- MgO (Fm-3m), Zr on Mg's site, charge 0, spin 1, about D4h symmetry, nucleus: Zr with 6 O at 2.21 to 2.28 Å, part of the defect and with the most spin: PBEsol on HSE06 geometries (remark: not checked against measurements; a mean over unlike nuclei or directions) C<sub>Q</sub>(⁹¹Zr) 17.9 MHz
- step H<sub>2</sub>O* → OH* + H* on hfac-precovered Rh(211) (1.7 hfac/nm²), 1.78 nm² cell, hfac: hexafluoroacetylacetonate: harmonic transition-state theory on optB88-vdW//rev-vdW-DF2 (remark: the same calculation in rev-vdW-DF2 missed its lab check on clean surfaces' barriers; the layer has a lower arrangement that the search missed; counts from the reactant's rearranged layer; the search may have missed a lower arrangement of the layer) log10 k<sub>b</sub> (s⁻¹ per site, unit coverages) at 300 °C 3.0
- Al1 Ga3 P4 (P-43m, No. 215), Cd<sub>Ga</sub> defect, an ordered alloy: DFT-r2SCAN nearest-neighbour Cd–P distance, charge state 0 2.49 angstrom, distance of the Cd atom from the lattice site, charge 0 0.03 angstrom, nearest-neighbour Cd–P distance, charge state -1 2.51 angstrom, distance of the Cd atom from the lattice site, charge -1 0.00 angstrom
- slab model of the monoclinic ZrO<sub>2</sub> (-111) surface (P21/c, free-standing, 6 cation layers), bare, doped with 1 Ce for Zr per 44 Å² cell, dopants in the outermost cation layer: one-shot HSE06 on r2SCAN+rVV10 orbitals and geometries (remark: the same calculation in r2SCAN+rVV10 missed its lab check) Ce segregation energy relative to the film center, negative when favorable -0.919 eV per Ce
- SiH<sub>3</sub>SiH* fragmentation step giving SiH<sub>3</sub>* + SiH* on a Ti<sub>5</sub>Si<sub>3</sub>(0001) slab with an Si/Ti mixed termination: RPBE//rev-vdW-DF2 (remark: the program warned about an electronic state; an earlier saddle may be higher) E<sub>TS</sub> − E<sub>IS</sub>, with the adsorbed reactant as initial state 0.44 eV
- vacancy-compensated Lu-doped Pca2₁ Hf<sub>0.5</sub>Zr<sub>0.5</sub>O<sub>2</sub>, Lu on 6.25% of cation sites and vacancies on 1.56% of O sites, (111) film at +2% biaxial strain, one quasi-random Hf15Zr15Lu2O63 cell, uniform polarization reversal through the tetragonal structure: DFT-r2SCAN (remark: the same calculation in r2SCAN+rVV10 missed its lab check; real films switch at far lower fields) intrinsic coercive field from the maximum slope of the switching path, forward 7.1 MV/cm, E<sub>c</sub>,int from the path's maximum slope, backward direction 6.4 MV/cm
- TiTaN2 (I41/amd), interstitial Rh, an ordered alloy: PBEsol on r2SCAN geometries (remark: not checked against measurements) Rh defect formation energy (reference: elemental bulk Rh) 8.16 eV
- (2×1) reconstruction of clean Si(001), band of the As-H stretch of AsH2 bonded to Si (the lower in wavenumber of 2 such; one mode per cell) at the reacting site after the step AsH3(g) → AsH2* + H* (at the two atoms of one dimer (bare Si and bare Sn)), 2.4 nm² cell: DFT-PBEsol (remark: the product may have lower forms) d<sub>avg</sub> of the bonds involved in the stretching mode 1.549 angstrom
- isolated Au atom adsorbed on α-Al<sub>2</sub>O<sub>3</sub>(0001) bearing 15.3 μ-OH groups per nm²: transition-state theory on HSE06//r2SCAN+rVV10 with r2SCAN+rVV10's prefactor (remark: the same calculation in r2SCAN+rVV10 missed its lab check on barriers) jump rate per path along the easiest diffusion direction at 25 °C 5.1e+06 s⁻¹, jump rate per path along the easiest diffusion direction at 100 °C 6.7e+07 s⁻¹, jump rate per path along the easiest diffusion direction at 250 °C 1.3e+09 s⁻¹, jump rate per path along the easiest diffusion direction at 400 °C 6.5e+09 s⁻¹
- zinc-blende aluminum phosphide (F-43m, No. 216), Li<sub>Al</sub> defect: r2SCAN with HSE06 band edges + a polaron self-interaction correction (remark: may be too deep) (2-/-) CTL above the VBM 1.20 eV, (2-/-) CTL below the CBM 1.08 eV
- gaseous P(iPr)3, name: triisopropylphosphine: binary-encounter-Bethe (BEB) theory on G0W0 levels//ωB97X-D3(BJ) (remark: not checked against measurements) k<sub>ion</sub> (Maxwellian electrons, k<sub>BT</sub> = 2 eV) 9.6e-16 m³/s, k<sub>ion</sub> (Maxwellian electrons, k<sub>BT</sub> = 3 eV) 7e-15 m³/s, k<sub>ion</sub> (Maxwellian electrons, k<sub>BT</sub> = 5 eV) 4.4e-14 m³/s, k<sub>ion</sub> (Maxwellian electrons, k<sub>BT</sub> = 10 eV) 2.2e-13 m³/s
- transfer of H from adsorbed Mo(N(CH<sub>3</sub>)<sub>2</sub>)4 to the surface, giving Mo(CH<sub>3</sub>NCH<sub>2</sub>)(N(CH<sub>3</sub>)<sub>2</sub>)3* and H*, on Mo(321) carrying 10.8 NH per nm², 1.67 nm² cell: harmonic transition-state theory on RPBE//rev-vdW-DF2 (remark: may be too fast, as any rise to the separated fragments isn't counted; the reactant is unbound in this method, so this means little) decadic logarithm of the forward rate coefficient in s⁻¹ at 200 °C -2.1, decadic logarithm of the forward rate coefficient in s⁻¹ at 300 °C 0.3, decadic logarithm of the forward rate coefficient in s⁻¹ at 400 °C 2.1
- indium zinc oxide (amorphous, 1 In per 3 Zn), O atom (bonded to 1 In and 3 Zn; 2.44 Å from the defect) at interstitial H (charge -1; as a hydroxyl; nearest metals Zn at 2.4 Å, Zn at 2.4 Å, Zn at 2.7 Å, Zn at 2.8 Å and Zn at 2.9 Å): DFT-r2SCAN (remark: not checked against measurements; a learned potential made the glass; it may ionize in a larger cell; metals trap two of the electrons, and in HSE06 such forms are almost never as stable as charge +1; includes a lasting rearrangement of the glass; without the cell's charged background, about 0.2 eV higher per unit of positive charge; with the core hole its sign may differ) initial-state O 1s core-level shift (CLS) from the mean O binding energy in the defect-free film -0.09 eV, initial-state O 1s core-level binding energy shift relative to the same atom in the defect-free structure -0.05 eV
- clean Co(0001) surface, Al atom (bonded to 4 Co of the surface) of the adsorbed product of the step AlMe* → Al* + Me* (earlier: AlMe3 monomer dissociates at its bond to Me, then the fragment gives Me to the face), coverage 1.19 per nm²: r2SCAN ΔSCF on r2SCAN+rVV10 geometries (remark: its lab check passed, but had no case like this; its calibration, in a metal, may not carry over; the product may have lower forms) BE(Al 2p3/2) relative to the Fermi edge with single-line experimental calibration 72.13 eV
- NH<sub>2</sub> on pristine rutile-type SnO<sub>2</sub>(110), coverage 0.78 per nm², intact: r2SCAN+rVV10 E<sub>def</sub>,surf 0.19 eV, molecular deformation energy on adsorption 0.13 eV, interaction energy of the deformed adsorbate and surface -2.02 eV, nonlocal dispersion contribution to the adsorption energy -0.15 eV, ΔZPE of adsorption 0.12 eV
- gaseous Mo(CH3)4Cl: ωB97X-D3(BJ) dipole moment 1.08 D
- a free-standing (001) film of 6 cation layers cut from monoclinic (P21/c) HfO2, 2×1 cell, bare, doped with 2 Sc for Hf and 1 O vacancy per 53 Å² cell, dopants in the second cation layer: r2SCAN on r2SCAN+rVV10 geometries (remark: the same calculation in r2SCAN+rVV10 missed its lab check) segregation energy from the film center, negative if favorable -0.109 eV per Sc
- bare Au(111) surface, ordered monolayer of the phosphonic acid C6H6F9O3P (R-PO(OH)2 → RPO3H* + ½ H2, R = 1H,1H,2H,2H-perfluorohexyl), 2.29 molecules per nm², 1 per cell: optB88-vdW on rev-vdW-DF2 geometries (remark: this kind of calculation missed its lab check; such changes were mostly too negative; noisy by about 0.05 eV; without the herringbone reconstruction) work function difference (coated minus uncoated) 0.73 eV
- the aqueous cleavage of the Si-Ge bond of Si(OH)3-GeH3 (a cluster model of SiGe) by OH⁻ with N(CH3)4⁺, 3 further explicit waters, etchant at 1 mol/L, its parts already together, associative path: ωB97M-V/SMD//B3LYP-D4 (remark: this method missed its lab check) Gibbs free energy of the product complex relative to the separated reactants at 25 °C -114.6 kJ/mol
- indium zinc oxide (amorphous, 1 In per 2 Zn), O atom (neighbours Zn at 1.88 Å (which has 3 O), Zn at 1.99 Å (4 O), Zn at 2.14 Å (4 O), In at 2.20 Å (6 O); 3.05 Å from the defect) at an O vacancy (charge +2; the missing O was bonded to 4 Zn; nearest metals Zn at 2.0 Å, Zn at 2.1 Å, Zn at 2.3 Å, Zn at 2.5 Å and Zn at 3.5 Å), 1 eV broadening, energy scale calibrated to ZnO's measured peak: r2SCAN with a full core hole (remark: not checked against measurements; a learned potential made the glass; includes a lasting rearrangement of the glass) O K-edge absorption intensity at the top of peak 1 of 2 (as a cross section) 1.11 Mb, O K-edge absorption cross section at the 2nd of 2 peaks 0.76 Mb
- Si–O bond cleavage in the silicon oxynitride cluster model Si(NH<sub>2</sub>)<sub>2</sub>(OH)-OSiH<sub>3</sub> by H<sub>2</sub>F<sub>3</sub>⁻ in aqueous solution, 3 further explicit waters, etchant at 1 mol/L, associative path: LC-ωPBE-D3(BJ)/SMD//B3LYP-D4 (remark: this method missed its lab check; the change with temperature is unreliable; probably overstates the barrier, as another protonated group would leave first) common logarithm of the transition-state theory (TST) rate per bond per second in 1 molar etchant at 80 °C -1.4
- Ga vacancy near the pseudomorphic In<sub>0.5</sub>Ga<sub>0.5</sub>As/InP(001) interface, 5.2 Å into the In0.5Ga0.5As from interface 1, at a site bonded to 4 As, Fermi level at the VBM of In0.5Ga0.5As, against α-Ga: DFT-HSE06 (remark: one site in one model; the defect moves or rebonds away from this site; not converged with the cell's size; a hybrid's energy for a metal is a doubtful reference; not checked against measurements) formation energy (q = +1) 2.66 eV
- bare monoclinic HfO2(-111), surface O atom (bonded to 2 Hf, and to C of the adsorbate; level with the adsorbate-free surface's top heavy atom) beside intact adsorbed dicobalt hexacarbonyl tert-butylacetylene, coverage 0.76 per nm²: r2SCAN ΔSCF on r2SCAN+rVV10 geometries (remark: its lab check passed, but had no case like this; at best metastable, as a reacted form is lower) O 1s binding energy (referenced to the vacuum level of the adsorbate-free surface, calibrated to one measured line) 536.69 eV, O 1s core-level shift with respect to the substrate line 1.21 eV, O 1s core-level shift excluding final-state screening, relative to the same line of the substrate 0.75 eV, final-state term of ΔE<sub>B</sub>(O 1s) relative to the substrate peak 0.46 eV
- gallium zinc oxide (amorphous, 1 Ga per 5 Zn), Zn atom (with a share of the trapped electrons; neighbours O at 1.95, 2.01 and 2.09 Å; nearest metal Ga at 2.54 Å; 1.67 Å from the defect) at an O vacancy with one H 2.1 Å away (charge -1; as H on metal; the missing O was bonded to 1 Ga and 2 Zn; the metals nearest to the vacant site are Ga at 1.4 Å, Zn at 1.7 Å, Zn at 1.7 Å, Zn at 2.9 Å and Ga at 3.2 Å): DFT-r2SCAN (remark: a learned potential made the glass; metals trap two of the electrons, and in HSE06 such forms are almost never as stable as charge +1) sphere-projected s population difference for the same atom (defective minus defect-free) 0.05
- tantalum (Ta) (P4<sub>2</sub>/mnm, No. 136), Rh<sub>Ta</sub> defect, the lowest of the inequivalent sites: optB86b-vdW on r2SCAN geometries (remark: not checked against measurements) Rh defect formation energy (reference: elemental bulk Rh) -1.36 eV
- a Ge dangling bond (backed by two Si and one Ge) near the interface of SiO2 on relaxed Si0.5Ge0.5(001), 0.5 Å into the Si0.5Ge0.5 from interface 2, total charge 0, reaction: Ge-H + H′2 → Ge-H′ + HH′: DFT-r2SCAN (remark: one path at one site in one model; the same calculation in HSE06 missed its lab check) forward activation energy 2.17 eV, reverse barrier 2.17 eV, reaction energy ΔE<sub>r</sub> (E<sub>FS</sub> − E<sub>IS</sub>) 0.00 eV
- gallium zinc oxide (amorphous, 1 Ga per 1 Zn), Zn atom (bonded to 4 O; 2.88 Å from the defect) at an O vacancy holding one H (charge +1; as H on metal; the missing O was bonded to 3 Ga; nearest metals Ga at 1.9 Å, Ga at 2.4 Å, Ga at 2.8 Å, Zn at 2.9 Å and Zn at 3.4 Å): HSE06 on r2SCAN geometries (remark: such values missed their lab check; a learned potential made the glass) zinc-67 quadrupolar coupling C_Q 13.5 MHz
- homogeneous gas-phase protolytic reaction between SiH<sub>2</sub>F<sub>2</sub> and H<sub>2</sub> producing SiH<sub>3</sub>F and HF: transition-state theory with Eckart tunneling on r2SCAN-D4//ωB97X-D3(BJ) (remark: the same calculation in ωB97M-V missed its lab check on rates) log10 k at 100 °C (high-pressure limit, k in cm³ molecule⁻¹ s⁻¹) -44.4, log10 k at 200 °C (high-pressure limit, k in cm³ molecule⁻¹ s⁻¹) -37.5, log10 k at 300 °C (high-pressure limit, k in cm³ molecule⁻¹ s⁻¹) -33.0, log10 k at 400 °C (high-pressure limit, k in cm³ molecule⁻¹ s⁻¹) -29.9
- amorphous mixed oxide of indium, gallium and zinc in the atomic proportions 3:1:1, Ga atom (with a share of the trapped electrons; neighbours O at 1.88, 1.89 and 2.01 Å; nearest metal In at 2.80 Å; 1.45 Å from the defect) at an O vacancy (charge 0; the missing O was bonded to 2 In, 1 Ga and 1 Zn; nearest metals Ga at 1.4 Å, In at 2.0 Å, In at 2.2 Å, Zn at 2.6 Å and Ga at 3.2 Å): r2SCAN ΔSCF (remark: not checked against measurements; a learned potential made the glass; it may ionize in a larger cell) E<sub>B</sub>(Ga 2p) − ⟨E<sub>B</sub>(Ga 2p, defect-free film)⟩ -0.66 eV
- dissociation of adsorbed H<sub>2</sub>O into adsorbed OH and H on the Ir(111) surface precovered with 1.9 MeCp ligands per nm², 1.61 nm² cell: RPBE//rev-vdW-DF2 E<sub>TS</sub> − E<sub>IS</sub>, with the adsorbed reactant as initial state 0.99 eV, E<sub>a</sub>,rev (from separately adsorbed products) 0.53 eV
- amorphous mixed oxide of indium, gallium and zinc in the atomic proportions 3:2:1, O atom (bonded to 1 In and 2 Ga at 1.82 to 2.10 Å), defect-free, quenched sample 4: LAK on r2SCAN geometries (remark: such values missed their lab check; a learned potential made the glass) ¹⁷O C_Q 4.59 MHz
- one O2 molecule on free-standing graphene with a divacancy whose 4 rim atoms are replaced by O, in its physisorption well: r2SCAN+rVV10 center-of-mass height h<sub>COM</sub> measured from the sheet midplane 2.69 angstrom, in-plane separation between the molecular center of mass (COM) and the center of the defect 0.86 angstrom, molecular-axis tilt from the membrane normal 79 °, sum of the net atomic Bader charges in the molecule -0.05 e, minimum distance between O of the molecule and C of the sheet 3.05 angstrom, smallest molecule–sheet O···O distance 3.03 angstrom